Compound, Space group, System, Functional, Result
Al3B3N5P, P3m1, -, PBE+D3(BJ), lowest optical phonon at the zone centre (negative if imaginary) 21.43 cm⁻¹; mean electronic relative permittivity 6.878; long-wavelength refractive index (mean over directions) 2.623
Ba2OTe, R-3m, under biaxial strain of +1.5% in the (11-20) plane, PBE, lowest optical phonon at the zone centre (negative if imaginary) -60.27 cm⁻¹; mean electronic relative permittivity 6.000; long-wavelength refractive index (mean over directions) 2.450
AgNiSi4, P4/mmm, -, PBEsol, lowest optical phonon at the zone centre (negative if imaginary) 60.96 cm⁻¹
CuLuNBr, P3m1, lattice parameters set to LuCuNI values, PBE, lowest optical phonon at the zone centre (negative if imaginary) -57.31 cm⁻¹